Computed values

ThNI (space group P4/nmm)
functional: r2SCAN+D4
smallest separation ΔE_min to the next band for near-edge hole states: 0.00 eV
effective hole mass m_h* along the direction of smallest mass: 0.89 m_0
largest principal effective mass of holes: 9.18 m_0
vertical energy spacing from the valence band edge to the next band below: 0.73 eV
avg. intralayer hole eff. mass: 0.89 m_0

TeI (space group C2/m)
functional: r2SCAN+D4
smallest separation ΔE_min to the next band for near-edge hole states: 0.33 eV
effective hole mass m_h* along the direction of smallest mass: 0.45 m_0
largest principal effective mass of holes: 0.78 m_0
vertical energy spacing from the valence band edge to the next band below: 0.52 eV
larger of the average electron and hole effective masses: 0.57 m_0